Within HSE06, Mg7MnO8 (P4/mmm, tetragonal) is found to have a reflectivity at 589 nm of 6.150 %, a RI at 589 nm of 1.659, an Im(ñ) at 589 nm of 0.000, a RI at 193 nm of 1.877 and an Im(ñ) at 193 nm of 0.035.

Within r²SCAN, FeNi9Li2 (P4/mmm, tetragonal) (keeping the FeNi9Cu2 lattice) is found to have a reflectivity at 589 nm of 70.05 %, a RI at 589 nm of 2.445, an Im(ñ) at 589 nm of 4.560, a RI at 193 nm of 1.024 and an Im(ñ) at 193 nm of 1.902.

Pt4Ag3Sn (I4/mmm, tetragonal) ((110)-plane biaxial strain: +2.4%) was studied in r2SCAN+rVV10, where its reflectivity at 589 nm equals 58.66 %, its RI at 589 nm equals 2.589, its Im(ñ) at 589 nm equals 3.489, its RI at 193 nm equals 1.469 and its Im(ñ) at 193 nm equals 1.675.

Within r²SCAN, ordered Ge0.5Sn0.5Te (P4/mmm, tetragonal) (under +1.5% shear between [001] and [110]) is found to have a reflectivity at 589 nm of 70.98 %, a RI at 589 nm of 3.472, an Im(ñ) at 589 nm of 5.278, a RI at 193 nm of 1.581 and an Im(ñ) at 193 nm of 1.397.

Within r²SCAN, β′-TaRu (uniaxial strain ε = -0.75% along [001]) is found to have a reflectivity at 589 nm of 48.92 %, a RI at 589 nm of 3.931, an Im(ñ) at 589 nm of 2.544, a RI at 193 nm of 1.512 and an Im(ñ) at 193 nm of 3.348.

Hf2VIn (P4/mmm, tetragonal) ((001)-plane biaxial strain: -0.5%) was studied in GGA-PBEsol, where its reflectivity at 589 nm equals 52.26 %, its RI at 589 nm equals 4.434, its Im(ñ) at 589 nm equals 2.760, its RI at 193 nm equals 1.114 and its Im(ñ) at 193 nm equals 1.982.

Sc2Ag5 (I4/mmm, tetragonal) was studied in GGA-PBEsol, where its reflectivity at 589 nm equals 64.09 %, its RI at 589 nm equals 2.045, its Im(ñ) at 589 nm equals 3.675, its RI at 193 nm equals 1.160 and its Im(ñ) at 193 nm equals 1.556.

Within GGA-PBEsol, NiCuAl4 (P3m1, trigonal) is found to have a reflectivity at 589 nm of 74.52 %, a RI at 589 nm of 2.337, an Im(ñ) at 589 nm of 5.055, a RI at 193 nm of 0.583 and an Im(ñ) at 193 nm of 2.196.

Zr2AuIn3 (R-3m, rhombohedral) was studied in WC, where its reflectivity at 589 nm equals 48.06 %, its Im(ñ) at 589 nm equals 2.595, its RI at 193 nm equals 1.056 and its Im(ñ) at 193 nm equals 2.418.

Within GGA-PBEsol, La2Cu2Au3 (C2/m, monoclinic) is found to have a reflectivity at 589 nm of 55.62 %, a RI at 589 nm of 2.490, an Im(ñ) at 589 nm of 3.204, a RI at 193 nm of 1.375 and an Im(ñ) at 193 nm of 1.986.

Ti2PdNiSi4 (Pm, monoclinic) (keeping the Hf2PdNiSi4 lattice) was studied in r²SCAN, where its reflectivity at 589 nm equals 52.89 %, its RI at 589 nm equals 3.452, its Im(ñ) at 589 nm equals 3.080, its RI at 193 nm equals 1.385 and its Im(ñ) at 193 nm equals 2.522.

HP-clinoenstatite MgSiO3 was studied in HSE06+BSE, where its reflectivity at 589 nm equals 7.571 % and its RI at 589 nm equals 1.759. In experiments on MgSiO3 (phase not stated), the refractive index is 1.65 (at 589 nm).

Within r²SCAN, Pd4AgAuSn2 (P4/nmm) (remark: doubtful: two programs disagree under PBEsol) is found to have a reflectivity at 589 nm of 50.40 %, a RI at 589 nm of 1.389 and a RI at 193 nm of 1.554.

AuCd2SnBi (P3m1, trigonal) was studied in GGA-PBEsol, where its reflectivity at 589 nm equals 83.24 %, its RI at 589 nm equals 1.373, its Im(ñ) at 589 nm equals 5.210, its RI at 193 nm equals 0.590 and its Im(ñ) at 193 nm equals 1.694.

CuAu-type NbIr (+2% strain along [001], no Poisson relaxation) was studied in GGA-PBEsol, where its reflectivity at 589 nm equals 57.26 %, its Im(ñ) at 589 nm equals 3.515, its RI at 193 nm equals 1.123 and its Im(ñ) at 193 nm equals 2.499.

Within MS-B86bl, BaRhO3 (P63/mmc, hexagonal) is found to have a reflectivity at 589 nm of 17.67 %, a RI at 589 nm of 2.433, an Im(ñ) at 589 nm of 0.188 and a RI at 193 nm of 1.480.

Within r2SCAN-L, ZrNb2Ti3Ge2Si (Amm2, orthorhombic) is found to have a reflectivity at 589 nm of 57.75 %, a RI at 589 nm of 2.557, an Im(ñ) at 589 nm of 3.399, a RI at 193 nm of 1.636 and an Im(ñ) at 193 nm of 2.128.

Within GGA-PBEsol, ordered Ta0.5Nb0.5Rh3 (P4/mmm, tetragonal) ((001)-plane biaxial strain: -1.5%) is found to have a reflectivity at 589 nm of 61.32 %, a RI at 589 nm of 4.590, an Im(ñ) at 589 nm of 4.027, a RI at 193 nm of 0.864 and an Im(ñ) at 193 nm of 2.329.

Within r²SCAN, MgPd5Sn (P4/mmm, tetragonal) is found to have a reflectivity at 589 nm of 59.34 %, a RI at 589 nm of 2.861, an Im(ñ) at 589 nm of 3.639, a RI at 193 nm of 1.096 and an Im(ñ) at 193 nm of 1.536.

Sn4O4TeS3 (I4mm, tetragonal) was studied in rev-vdW-DF2, where its reflectivity at 589 nm equals 54.30 %, its RI at 589 nm equals 2.179, its Im(ñ) at 589 nm equals 2.994, its RI at 193 nm equals 2.044 and its Im(ñ) at 193 nm equals 1.847.

3R-NbS2 (R3m) (at 4 GPa) was studied in MS2, where its reflectivity at 589 nm equals 25.78 %, its RI at 589 nm equals 3.024, its Im(ñ) at 589 nm equals 0.327, its RI at 193 nm equals 1.912 and its Im(ñ) at 193 nm equals 2.337.

Within GGA-PBEsol, NiCoAl4 (P3m1, trigonal) is found to have a reflectivity at 589 nm of 60.48 %, a RI at 589 nm of 2.721, an Im(ñ) at 589 nm of 3.701, a RI at 193 nm of 0.711 and an Im(ñ) at 193 nm of 2.237.

Within r2SCANh, Ba3In2O6 (I4/mmm) is found to have a reflectivity at 589 nm of 12.32 %, a RI at 589 nm of 2.082, an Im(ñ) at 589 nm of 0.000, a RI at 193 nm of 2.362 and an Im(ñ) at 193 nm of 0.441.

Within rev-vdW-DF2, SnMo3S2Se6 (P3m1, trigonal) is found to have a reflectivity at 589 nm of 44.40 %, a RI at 589 nm of 4.437, an Im(ñ) at 589 nm of 1.537, a RI at 193 nm of 1.317 and an Im(ñ) at 193 nm of 2.024.